When the reaction AlH₃Cl* + Cu* → AlH₂Cl* + CuH* on Al-terminated θ-CuAl₂(001) is calculated with harmonic transition-state theory on rev-vdW-DF2 (remark: this method missed its lab check on barriers; the saddle has no imaginary mode on a rigid slab), the log10 of the backward rate constant in s⁻¹ (300 °C, per site at unit coverages) is 10.1.